Simulation summary

gas-phase dissociative ionization e⁻ + Rh(Me-amd)(C2H4)2 → Rh(Me-amd)(C2H4)⁺ + C2H4 + 2 e⁻, Me-amd: N,N'-dimethylacetamidinato; r²SCAN-D4//ωB97X-D3(BJ) (remark: not checked against measurements); thermochemical threshold energy at 0 K 8.06 eV
gas-phase dissociative ionization e⁻ + ZrCl(OMe)2 → Zr(OMe)2 + Cl⁺ + 2 e⁻; B2GP-PLYP-D3(BJ)//ωB97X-D3(BJ) (remark: not checked against measurements; a ground state's spin is unsure); thermochemical threshold energy at 0 K 18.41 eV
fragmentation of gaseous Sb(NH₂)₂ into Sb(NH₂) and NH₂⁻ upon electron capture; r²SCAN-D4//ωB97X-D3(BJ) (remark: not checked against measurements; a ground state's spin is unsure); thermochemical threshold energy at 0 K 1.95 eV
gas-phase ion-pair formation e⁻ + B(CH2tBu)Cl2 → BCl2⁻ + CH2tBu⁺ (rearranged) + e⁻; B2GP-PLYP-D3(BJ)//ωB97X-D3(BJ) (remark: not checked against measurements); thermochemical threshold energy at 0 K 9.56 eV
gas-phase ion-pair formation e⁻ + Sc(vinyl)Cl2 → ScCl2⁺ + C2H3⁻ + e⁻; CCSD(T)//ωB97X-D3(BJ) (remark: not checked against measurements); thermochemical threshold energy at 0 K 10.14 eV
gas-phase dissociative ionization e⁻ + SiH3(dmae) → SiH3 + dmae⁺ (rearranged) + 2 e⁻, dmae: 2-dimethylaminoethoxo; B2GP-PLYP-D3(BJ)//ωB97X-D3(BJ) (remark: not checked against measurements); thermochemical threshold energy at 0 K 9.51 eV
gas-phase dissociative ionization e⁻ + InMe2(OH2) → InMe(OH2) + CH3⁺ + 2 e⁻; PBE0-D3(BJ)//ωB97X-D3(BJ) (remark: not checked against measurements); thermochemical threshold energy at 0 K 11.16 eV
the gas-phase dissociative electron attachment e⁻ + AlH2(vinyl) → AlH2⁻ + C2H3; ωB97M-V//ωB97X-D3(BJ) (remark: not checked against measurements); thermochemical threshold energy at 0 K 2.86 eV
gas-phase ion-pair process e⁻ + WO(NH₂) → WO⁺ + NH₂⁻ + e⁻; B2GP-PLYP-D3(BJ)//ωB97X-D3(BJ) (remark: not checked against measurements); thermochemical threshold energy at 0 K 11.11 eV
gas-phase electron-impact dissociative ionization CoOBr + e⁻ → Br⁺ + CoO + 2e⁻; PBE0-D3(BJ)//ωB97X-D3(BJ) (remark: not checked against measurements); thermochemical threshold energy at 0 K 15.32 eV
the gas-phase ion-pair formation e⁻ + HfCpCl → HfCl⁺ + Cp⁻ + e⁻; ωB97M-V//ωB97X-D3(BJ) (remark: not checked against measurements; a ground state's spin is unsure; spin-contaminated); thermochemical threshold energy at 0 K 9.83 eV
gas-phase electron-impact dissociative ionization HNO₃ + e⁻ → H⁺ + NO₃ + 2e⁻, parent molecule: nitric acid; PBE0-D3(BJ)//ωB97X-D3(BJ); thermochemical threshold energy at 0 K 17.80 eV